Simulation summary

Crystal  Symmetry  Theory  Remark  Excess enthalpy over a mechanical mixture of I4/mmm ZrNbSb and I4/mmm ZrNbBi [meV/atom]
Bi3Nb4Zr4Sb  #38  PET-OMat-S (machine-learned potential)  doubtful: the cell and its end members may not have kept one structure  8.88